Simulation summary

Compound; Space group; Case; Method; Remark; Result; lab value
TlGeSbBr6; P312; -; DFT (PBEsol); -; hole effective mass (harmonic mean over directions) 0.477 m_e; -
Mg2Pb3S4Se; No. 44; -; r2SCAN meta-GGA; -; hole effective mass (harmonic mean over directions) 1.692 m_e; -
MgBe3S3Se; No. 25; -; mBEEF; -; hole effective mass (harmonic mean over directions) 0.671 m_e; -
lanthanum lithium cadmium arsenide LaLiCdAs2; No. 156; (0001) plane strained biaxially by -0.75%; r2SCAN meta-GGA; -; "hole effective mass (harmonic mean over directions) 0.261 m_e; elastic strain energy 1.031 meV atom⁻¹; half-trace of the in-plane stress tensor (compression negative) -0.923 GPa"; -
GaAlP2; P-4m2; at 2 GPa; DFT-LDA; -; hole effective mass (harmonic mean over directions) 0.288 m_e; -
LaSb2O4Cl; No. 123; -; DFT (PBEsol); -; "hole effective mass (harmonic mean over directions) 0.744 m_e; Hill shear modulus 33.54 GPa; modulus of elasticity (Hill average) 88.14 GPa; C11 175.3 GPa; C12 82.45 GPa"; -
In3Al2P3As2; No. 8; -; DFT (PBEsol); -; "hole effective mass (harmonic mean over directions) 0.183 m_e; median energy of optical transitions 4.015 eV"; -
Hf3TiS2Se6; P3m1; -; r2SCAN+D3(BJ); -; hole effective mass (harmonic mean over directions) 0.283 m_e; -
87R-carborundum; -; (0001) plane strained biaxially by +1.6%; r2SCAN meta-GGA; doubtful: the result may have an error that comes from the set-up or the analysis; hole effective mass (harmonic mean over directions) 0.574 m_e; unstrained SiC (6H, P63mc): hole mass 1 m_e (single overall value)
beryllium mercury zinc telluride BeHg2ZnTe4; No. 115; -; DFT (PBEsol); -; "hole effective mass (harmonic mean over directions) 0.091 m_e; Hill shear modulus 20.02 GPa; modulus of elasticity (Hill average) 52.74 GPa; C11 77.81 GPa; C12 25.46 GPa"; -
calcium lutetium oxide CaLu2O4; No. 227; -; LDA (VWN); doubtful; hole effective mass (harmonic mean over directions) 1.639 m_e; -
P2-sodium cobalt oxide; -; -; r2SCAN meta-GGA; -; hole effective mass (harmonic mean over directions) 3.958 m_e; -
wurtzite aluminium nitride; -; sheared by +4.5% between the [1-100] and [11-20] axes; DFT (PBEsol); doubtful: the result may have an error that comes from the set-up or the analysis; hole effective mass (harmonic mean over directions) 0.721 m_e; -
chalcopyrite CuBSe2; I-42d; -4.5% biaxial strain in the (001) plane; DFT (PBEsol); -; "hole effective mass (harmonic mean over directions) 0.319 m_e; median energy of optical transitions 4.472 eV; elastic strain energy 34.68 meV atom⁻¹; half-trace of the in-plane stress tensor (compression negative) -7.829 GPa"; -
Ga2TeSe2; No. 1; (001) plane strained biaxially by +1.2%; DFT (PBEsol); -; "hole effective mass (harmonic mean over directions) 0.272 m_e; elastic strain energy 1.405 meV atom⁻¹; half-trace of the in-plane stress tensor (compression negative) 0.821 GPa"; -
potassium sodium cerium chloride KNaCeCl6; No. 8; -; DFT (PBEsol); doubtful; hole effective mass (harmonic mean over directions) 3.596 m_e; -
C18H8Se4; P21/c; on the lattice of C18H8S4; r2SCAN+D3(BJ); -; hole effective mass (harmonic mean over directions) 0.968 m_e; -
Ba2OTe; P4/nmm; -3% biaxial strain in the (001) plane, other dimensions held; r2SCAN meta-GGA; -; "hole effective mass (harmonic mean over directions) 0.499 m_e; median energy of optical transitions 6.053 eV; elastic strain energy 22.50 meV atom⁻¹; half-trace of the in-plane stress tensor (compression negative) -3.802 GPa"; -
lutetium indium telluride LuInTe3; No. 36; -; rev-vdW-DF2; -; hole effective mass (harmonic mean over directions) 0.361 m_e; -
AlSbSe; No. 11; fixed AlAsSe cell; rev-vdW-DF2; doubtful; hole effective mass (harmonic mean over directions) 0.272 m_e; -
magnesium titanium tin oxide Mg4TiSnO8; No. 2; (001) plane strained biaxially by -1%; DFT (PBEsol); doubtful; hole effective mass (harmonic mean over directions) 2.148 m_e; -
YCuS2; C2/m; -; SCAN; -; hole effective mass (harmonic mean over directions) 0.785 m_e; -
pyrochlore lanthanum zirconium oxide; -; (001) plane strained biaxially by +1%; HISS; doubtful; hole effective mass (harmonic mean over directions) 0.827 m_e; -
Mg3SnSe2Te2; R3m; +2.4% biaxial strain in the (11-20) plane, other dimensions held; r2SCAN meta-GGA; -; "hole effective mass (harmonic mean over directions) 0.514 m_e; elastic strain energy 10.51 meV atom⁻¹; half-trace of the in-plane stress tensor (compression negative) 2.550 GPa"; -
strontium tin vanadium oxide SrSnV2O8; No. 164; -; DFT (PBEsol); doubtful: the cell's symmetry or starting geometry may have kept it from a lower structure; hole effective mass (harmonic mean over directions) 1.949 m_e; -
Ga7AlTe3Se5; No. 156; -; rev-vdW-DF2; -; hole effective mass (harmonic mean over directions) 0.142 m_e; -
C4H5N3O2; No. 1; -; rVV10; -; hole effective mass (harmonic mean over directions) 1.537 m_e; -
SrAsH; No. 160; +1.5% (0001) biaxial strain, out-of-plane dimension fixed; r2SCAN+rVV10; -; "hole effective mass (harmonic mean over directions) 0.287 m_e; median energy of optical transitions 4.538 eV; elastic strain energy 2.692 meV atom⁻¹; half-trace of the in-plane stress tensor (compression negative) 1.346 GPa"; -
tetragonal double perovskite strontium iron niobate; -; -; r2SCAN meta-GGA; "not the ground state; doubtful"; hole effective mass (harmonic mean over directions) 0.728 m_e; -
magnesium titanium trioxide; No. 99; -; r2SCAN+D3(BJ); doubtful; hole effective mass (harmonic mean over directions) 1.394 m_e; -
cadmium tin oxide CdSn2O3; No. 99; -; rev-vdW-DF2; doubtful: the gap is so narrow that the bands may be inverted; hole effective mass (harmonic mean over directions) 0.800 m_e; -
magnesium metastannate; No. 99; -; r2SCAN meta-GGA; doubtful; hole effective mass (harmonic mean over directions) 2.459 m_e; -